[MACE-MPA-0 (machine-learned potential)] Sc8Zr2ZnIn (I4/mmm) (remark: without LO-TO splitting): highest Γ-point phonon frequency = 198 cm^-1
[DFT (PBEsol)] platinum digermanide (Pnnm), +2.4% [001] uniaxial strain (remark: without LO-TO splitting): highest Γ-point phonon frequency = 250 cm^-1
[DFT (PBEsol)] TaPd2In (P4/mmm) (remark: without LO-TO splitting): highest Γ-point phonon frequency = 185 cm^-1
[PET-OMat-S (machine-learned potential)] CuAgCdSnS2Te2 (C2) (remark: without LO-TO splitting): highest Γ-point phonon frequency = 274 cm^-1
[DFT (r2SCAN)] SrZnC2O6 (R-3), (10-10) in-plane biaxial strain of +0.75% (remark: without LO-TO splitting): highest Γ-point phonon frequency = 1419 cm^-1
[DFT (r2SCAN)] In2Ga3BN6 (Pmm2) (remark: without LO-TO splitting): highest Γ-point phonon frequency = 892 cm^-1
[HSE06+D3(BJ)] Sc2Cl2I3Br (P1) (remark: without LO-TO splitting): highest Γ-point phonon frequency = 320 cm^-1
[DFT (r2SCAN)] InCoCu2Sn8 (I4/mmm) (remark: without LO-TO splitting): highest Γ-point phonon frequency = 162 cm^-1
[DFT (PBEsol)] SnSi4 (Imm2) (remark: without LO-TO splitting): highest Γ-point phonon frequency = 489 cm^-1
[DFT (r2SCAN)] LaHf2CoIr (Cmcm) (remark: without LO-TO splitting): highest Γ-point phonon frequency = 210 cm^-1
[DFT (r2SCAN)] CuNiGe4 (R-3m) (remark: without LO-TO splitting): highest Γ-point phonon frequency = 207 cm^-1
[DFT (PBEsol)] TaPtCu4 (F-43m) (remark: without LO-TO splitting): highest Γ-point phonon frequency = 393 cm^-1